Compound & Space group & Theory & Mixing energy relative to AlAs and AlP in the F-43m structure [meV atom⁻¹] \\
\hline
Al2AsP & P-4m2 & GFN1-xTB (tight binding) & -28.20 \\